a-Al2O3 with an OH site density of 7.2 sites/nm², H2 adsorbed on a full inhibitor layer of chlorotrimethylsilane (bound by SiMe3Cl + H* → SiC3H9* + HCl; 2.7 per nm²), 1.11 nm² supercell / r2SCAN+rVV10 (remark: one patch of a glass that a learned potential made; the slab has a lower form) / μ_cell(after adsorption) − μ_cell(before adsorption), positive for the positive end outward: -0.01 e Å / zero-point energy correction to the adsorption energy: 0.09 eV / harmonic adsorption entropy at 250 °C and 1 bar: -95 J/(mol K)